α-alumina [R$\bar{3}$c, no. 167], point defect C$_\text{Al}$, q = +2, S = 1/2, approximately C1 symmetry by HSE → total spin population on the Al atoms -0.02 electrons, total spin population on the C atoms 0.00 electrons, total spin population on the O atoms 1.02 electrons
wurtzite AlN [P63mc], N on Al's site, charge +3, spin 1/2, about Cs symmetry by r2SCAN on HSE06 geometries → total spin population on the Al atoms 0.01 electrons, total spin population on the N atoms 0.99 electrons